First-principles data

formula, symmetry, theory, D(EF) with spin-orbit interaction [per eV per atom]
Hf6SiBi2, "P-62m, No. 189", DFT (r2SCAN), 0.53
La4Si4I3, "C2/m, No. 12", r2SCAN+rVV10, 0.26